First-principles data

SrSnO3 in Cmcm, F on O's site, site 4c at 0 0.93 0.25 | DFT-HSE06 (remark: further charges may be stable) | transition level above valence band (+1/0) 4.09 eV | transition level below conduction band (+1/0) 0.03 eV